Ni (Fm-3m), Os on Ni's site at the 1/2⟨110⟩ edge dislocation, Burgers vector 1/2⟨110⟩, line along ⟨112⟩, glide plane (111), one defect per 8.7 Å of line by RPBE (remark: the same calculation in r2SCAN missed its lab check) → binding energy to the dislocation (positive if they attract) 0.18 eV
Cu native-oxide surrogate, Cu2O(100) with 5.6 bridging OH per square nanometer, full inhibitor layer of aniline (bound by aniline + OH* → C6H6N* + H2O), supercell area 1.43 nm², surface density 4.2 molecules per nm² by r2SCAN+rVV10 (remark: this method missed its lab check on layers' densities and losses) → mean reaction energy per molecule -0.43 eV, reaction energy of putting back the most weakly held molecule -0.53 eV
amorphous SiO2 with 1.4 free OH per nm², etch step (*O)3Si(OH) + HF(g) → (*O)3SiF + H2O(g) (HF replacing OH), at the Si that starts bonded to O at 1.62, O at 1.64, O at 1.64 and O at 1.66 Å, whose 1.62 Å bond breaks, 1.45 nm² cell by rev-vdW-DF2//r2SCAN+rVV10 (remark: not checked against measurements; one patch of a glass that a learned potential made; one site of one small amorphous model; the surface is metastable, as it has a lower form) → adsorption energy before reaction (negative if bound) -0.38 eV
monoclinic HfO2(010) between TiN(001) electrodes with 3.7 more O per nm², Ti atom (bonded to 4 N at 1.96 to 2.12 Å and 1 O at 2.09 Å; 3.2 Å from the defect's centre; in the electrode's outer plane) at Al on N's site (2.4 Å into the monoclinic HfO2(010) from the electrode's outer plane) in a stack by LAK ΔSCF on r2SCAN geometries (remark: atoms' shifts narrowly missed their lab check; one small model of the interface; includes a wider rearrangement of the stack; atoms move off their sites) → core-level Ti 2p binding-energy shift (relative to the same atom without the defect) -0.62 eV
reaction MoF6(g) + 7 SiH3Cl(g) → MoSi2(s) + 3/2 SiF4(g) + 7/2 SiCl2(g) + 21/2 H2(g) by RPBE//rev-vdW-DF2 (remark: this method missed its lab check, putting depositions too far uphill) → electronic reaction energy -2.72 eV, reaction free energy with each gas at 1 bar (200 °C) -7.23 eV, reaction free energy with each gas at 1 bar (300 °C) -8.07 eV, reaction free energy with each gas at 1 bar (400 °C) -8.92 eV
hydroxylated monoclinic ZrO2(-111) facet bearing 4.5 bridging OH groups per square nanometer, reaction [C4H8O]H* + Hf(NMe2)4 → [C4H8O]Hf(NMe2)3* + HNMe2 (Hf(NMe2)4 = tetrakis(dimethylamido)hafnium) at a full inhibitor layer of butanal (bound by butanal + H* → C4H9O*; 3.0 per nm²), less one molecule per cell,, 1.33 nm² supercell, gas pressure 10 Pa by transition-state theory on optB88-vdW//r2SCAN+rVV10 (remark: not checked against measurements; an unconfirmed saddle; the separated products may be too high; with estimated vibrations) → log10 of the net rate per site in s⁻¹, ignoring competing reactions (150 °C) 1.3, log10 of the net rate per site in s⁻¹, ignoring competing reactions (250 °C) 0.9, log10 of the net rate per site in s⁻¹, ignoring competing reactions (350 °C) -0.5
amorphous Ga-Zn oxide (Ga:Zn = 1:5), Zn atom (neighbours O at 1.85, 1.96, 2.09 and 2.13 Å; nearest metal Zn at 2.80 Å; 5.38 Å from the defect) at an O vacancy (charge +1; the missing O was bonded to 4 Zn; nearest metals Zn at 1.8 Å, Zn at 1.9 Å, Zn at 2.0 Å, Zn at 2.4 Å and Zn at 3.1 Å) by HSE06 on r2SCAN geometries (remark: a learned potential made the glass; this form is never the stable one in HSE06) → net s spin on the atom (in its PAW sphere) 0.002 electrons, net p spin on the atom (in its PAW sphere) 0.002 electrons, net d spin on the atom (in its PAW sphere) 0.001 electrons
amorphous ternary oxide containing indium and zinc in a mole ratio of 1 to 3, Zn atom (bonded to 4 O; 3.77 Å from the defect) at an O vacancy (charge +2; the missing O was bonded to 1 In and 3 Zn; nearest metals Zn at 1.7 Å, In at 2.0 Å, Zn at 2.6 Å, Zn at 3.1 Å and Zn at 3.2 Å) by LAK on r2SCAN geometries (remark: such values missed their lab check; a learned potential made the glass) → quadrupole coupling C_Q of ⁶⁷Zn 20.4 MHz
Ir/InSe monolayer with one upper-face Se monovacancy (one Ir atom, no substrate), at the energy maximum along the penetration reaction coordinate by r2SCAN+rVV10 → deformation energy of the sheet 1.33 eV
gaseous Ga(allyl)3, name: tris(allyl)gallium by ωB97M-V//ωB97X-D3(BJ) (remark: not checked against measurements) → vertical ionization energy 8.28 eV, adiabatic ionization energy 7.52 eV, adiabatic electron affinity 0.49 eV, anion vertical detachment energy 1.38 eV
gaseous PS2⁻, singlet, anion of: phosphorus disulfide by ωB97X-D3(BJ) → zero-point energy 0.097 eV
sinoite (Si2N2O), substitutional fluorine impurity at the oxygen site paired with an oxygen-on-nitrogen antisite defect, most favourable atomic arrangement for each defect charge by DD-r2SCAN (remark: not checked against measurements) → relaxation volume (charge 0) -3.1 Å³, slope of the formation energy with tensile biaxial strain in the (001) plane (charge 0) 92 meV/%, slope of the formation energy with tensile strain under uniaxial stress along [100] (charge 0) 124 meV/%
the gas-phase dissociative electron attachment e⁻ + VCl2 → VCl⁻ + Cl by r2SCAN-D4//ωB97X-D3(BJ) (remark: not checked against measurements) → thermochemical threshold energy at 0 K 3.89 eV
(0001)-oriented α-Al2O3 with its surface hydroxylated to 15.3 bridging OH per nm², N atom (bonded to 2 C and Zr; accepting an H bond from O; one of 4 alike) of intact adsorbed Zr(NEtMe)4, adsorbed at a surface density of 0.73 × 10¹⁴ per cm² by HSE06 ΔSCF on r2SCAN+rVV10 geometries (remark: its lab check passed, but had no case like this) → core-level N 1s binding energy (from the vacuum level of the adsorbate-free surface, calibrated to one measured line) 401.90 eV
CH3OH on Co/Si-terminated CoSi(100) by rev-vdW-DF2 → shortest bond from adsorbate O to surface Co 2.07 Å, longest C-H bond length within the adsorbate 1.10 Å, C-O bond length within the adsorbate 1.45 Å, O-H bond length within the adsorbate 0.98 Å
amorphous In-Ga-Zn oxide (In:Ga:Zn = 3:2:1), O atom (bonded to 3 In; to 4 In without the defect; 2.10 Å from the defect) at an O vacancy (charge +2; the missing O was bonded to 2 In and 1 Zn; nearest metals In at 2.3 Å, In at 2.6 Å, Zn at 2.8 Å, Ga at 2.9 Å and Ga at 3.4 Å) by r2SCAN (remark: not checked against measurements; a learned potential made the glass; without the cell's charged background, about 0.2 eV higher per unit of positive charge; with the core hole its sign may differ) → initial-state O 1s binding-energy shift (relative to its element's mean in the defect-free film) 0.88 eV, initial-state O 1s binding-energy shift (relative to the same atom without the defect) 0.35 eV
substitutional P on the Al site at the Σ3 (111)[1-10] symmetric tilt grain boundary of CsCl-type IrAl, solute at the Al site with the most free volume, 1 atom per 0.62 nm² by r2SCAN (remark: not checked against measurements) → segregation energy from a substitutional site in bulk IrAl (negative if bound) -1.67 eV
180° domain wall on the (010) plane of Pca2_1 Hf0.75Zr0.25O2, with the tetragonal pattern reversed and the polar layers in register, which is locally Pbca, cations ordered with one Zr in each 12-atom cell by r2SCAN+rVV10 (remark: not checked against measurements) → calculated band gap (of a single domain, on the supercell's k-mesh) 4.70 eV, calculated band gap (with the walls, on the supercell's k-mesh) 4.65 eV, valence band edge relative to a single domain's -0.01 eV, conduction band edge relative to a single domain's -0.05 eV
(111)-oriented silicon in which every top surface atom carries one H atom, etch step (*Si)SiH3 + HF(g) + H2O(g) → *SiH + H2O(g) + SiH3F(g) (HF breaking the last Si-Si back bond, with H2O as the proton's relay), lateral cell size: 1.15 nm² by rev-vdW-DF2//r2SCAN+rVV10 (remark: not checked against measurements) → co-adsorption energy of both molecules before reaction (negative if bound) -0.66 eV, reaction energy (from the separated reactants to the separated products) -0.83 eV, reaction energy (from the separated reactants to the adsorbed products, before desorption) -1.23 eV, desorption energy of both gaseous products 0.39 eV
the reaction Co(Me-amd)2* → Co(CH3NC(CH2)NCH3)(Me-amd)* + H* on Si-terminated CoSi2(111), Me-amd: N,N'-dimethylacetamidinate by harmonic transition-state theory on optB88-vdW//rev-vdW-DF2 (remark: the same calculation in rev-vdW-DF2 missed its lab check on barriers) → log10 of the forward rate constant in s⁻¹ (200 °C) 5.5, log10 of the forward rate constant in s⁻¹ (300 °C) 6.7, log10 of the forward rate constant in s⁻¹ (400 °C) 7.5, log10 of the backward rate constant in s⁻¹ (300 °C, per site at unit coverages) 5.3, log10 of the reaction probability per collision from the gas (300 °C) 0.0
polar orthorhombic ZrO2 (space group Pca2_1) with 6.25% of the cations replaced by Sc and 6.25% by Ta, fully relaxed, single Zr28Sc2Ta2O64 SQS by r2SCAN+rVV10 → mean static permittivity (at fixed strain) 25.2, static permittivity along the long axis a (at fixed strain) 21.6, static permittivity along b (at fixed strain) 27.1, static permittivity along the polar axis c (at fixed strain) 26.8
bare (110)-oriented molybdenum surface, C atom (bonded to 2 O and C, and to Mo of the surface) of intact adsorbed CF3COOH, adsorbed at a surface density of 0.89 × 10¹⁴ per cm² by RPBE ΔSCF on r2SCAN+rVV10 geometries (remark: not checked against measurements) → core-level C 1s binding-energy shift (relative to C bonded to 2 O and C in gaseous CF3COOH, after adding the adsorbate-free surface's work function) -4.96 eV
amorphous phase of In-Ga-Zn-O with 1:1:4 cation stoichiometry, Zn atom (bonded to 4 O; 2.43 Å from the defect) at an O vacancy holding one H (charge -1; as H on metal; the missing O was bonded to 1 In, 1 Ga and 2 Zn; nearest metals Zn at 1.6 Å, In at 1.6 Å, Zn at 2.1 Å, Zn at 2.4 Å and Ga at 2.9 Å) by LAK on r2SCAN geometries (remark: such values missed their lab check; a learned potential made the glass; it may ionize in a larger cell; metals trap two of the electrons, and in HSE06 such forms are almost never as stable as charge +1) → quadrupole coupling C_Q of ⁶⁷Zn 32.2 MHz
bare (0001)-oriented cobalt surface, surface Co atom (bonded to 9 Co, and to Hf of the adsorbate; 0.2 Å below the adsorbate-free surface's top heavy atom) beside intact adsorbed HfCl4, adsorbed at a surface density of 1.19 × 10¹⁴ per cm² by r2SCAN on r2SCAN+rVV10 geometries → Bader charge of Co (ground state) -0.46 e, Bader charge of Co (with the core hole, counting its charge) -0.47 e, local spin moment of Co (ground state) 1.34 μB, local spin moment of Co (with the core hole) 0.23 μB
a shorted capacitor of wurtzite Al0.67Sc0.33N (0001) between Al(111) electrodes, 8 cation planes thick, ordered alloy with zigzag chains of the rarer cation, fcc Al strained to fit the film, abrupt single-domain model, with 1 N added for each outermost cation at its top interface, polarized away from the top interface, planes counted from the interface that the polarization points away from by r2SCAN+rVV10 (remark: not checked against measurements; an electrode reconstructed) → out-of-plane polar cation-anion offset in cation plane 7 0.48 Å, out-of-plane polar cation-anion offset in cation plane 8 0.52 Å
low-density a-InGaZnO4 model with ρ = 4.75 g·cm⁻³, In atom (bonded to 5 O; 3.04 Å from the defect) at an O vacancy (charge 0; the missing O was bonded to 3 In; nearest metals In at 1.9 Å, In at 2.0 Å, In at 3.0 Å, Zn at 3.3 Å and In at 3.6 Å) by r2SCAN (remark: not checked against measurements; a learned potential made the glass; with the core hole its sign may differ) → initial-state In 1s binding-energy shift (relative to its element's mean in the defect-free film) 0.01 eV, initial-state In 1s binding-energy shift (relative to the same atom without the defect) -0.02 eV
bare Ru(0001), reaction [C5H14NSi]* + HfCp(NMe2)3 → NMe2* + [C5H14NSi]Hf(C5H5)(NMe2)2* (HfCp(NMe2)3 = (cyclopentadienyl)tris(dimethylamido)hafnium) at a full inhibitor layer of (dimethylamino)trimethylsilane (bound by SiMe3(NMe2) → SiC5H14N* + ½ H2; 1.9 per nm²), 1.57 nm² cell, gas at 10 Pa by transition-state theory on r2SCAN+rVV10 (remark: not checked against measurements; from a constrained structure, not a true saddle; with estimated vibrations) → log10 of the prefactor of the reaction from the adsorbed state in s⁻¹ (250 °C) 8.4, log10 of the rate constant of the reaction from the adsorbed state in s⁻¹ (250 °C) -15.6
TiN (100), bare, reaction [C4H10O3P]* + Ru(chd)(CO)3 → [C4H10O3P]Ru(chd)(CO)2* + CO (Ru(chd)(CO)3 = tricarbonyl(1,3-cyclohexadiene)ruthenium) at a full inhibitor layer of butylphosphonic acid (bound by BuPO3H2 → PC4H10O3* + ½ H2; 5.6 per nm²), less one molecule per cell,, 1.78 nm² periodic slab model by optB88-vdW//r2SCAN+rVV10 (remark: not checked against measurements; from a constrained structure, not a true saddle) → transition-state energy (relative to the separated reactants) 3.70 eV, activation barrier (from the adsorbed state) 4.46 eV
clean NiAl(110) slab, Cl atom (bonded to Al and Ni of the surface) of reacted SiMe2Cl2 (split into C2H6ClSi (on Al and Ni) and Cl (on Al and Ni)), adsorbed at a surface density of 1.08 × 10¹⁴ per cm² by r2SCAN on r2SCAN+rVV10 geometries (remark: other products may be lower) → Bader charge of Cl (ground state) -0.74 e, Bader charge of Cl (with the core hole, counting its charge) -0.12 e, adsorbate's gain of Bader electrons with the core hole (which overstates the charge transfer) 0.45
cleavage of the Si-N bond in Si(NHSiH3)(NH2)2-NHSiH3 (a Si3N4 model cluster) by aqueous F⁻, associative pathway, 3 additional explicit waters, etchant concentration 1 mol/L by PBE0-D3(BJ)/SMD//B3LYP-D4 (remark: this method missed its lab check; the change with temperature is unreliable; ωB97M-V's Si-N barriers are far below those from measured etch rates) → log10 of the Eyring rate per bond in s⁻¹ (80 °C, 1 mol/L of etchant) -1.2
Ti-doped t-ZrO2 (P42/nmc, 6.25% Ti on cation sites), coherent with the (111) plane of the polar phase at +3% biaxial strain, in its own most stable orientation, one SQS supercell (Zr30Ti2O64) by LDA (remark: not checked against measurements; the tetragonal cell is distorted, and is tetragonal only on average) → shortest edge of the pseudocubic cell 5.052 Å, middle edge of the pseudocubic cell 5.076 Å, longest edge of the pseudocubic cell 5.197 Å
acetic acid adsorbed on W(110), with half a layer of O in threefold hollows (2×1), intact molecule, surface coverage 0.88 nm^-2 by r2SCAN+rVV10 → deformation energy of the surface 0.14 eV, deformation energy of the adsorbate 0.31 eV, interaction energy of the deformed adsorbate and surface -1.79 eV, nonlocal dispersion term of the adsorption energy -0.37 eV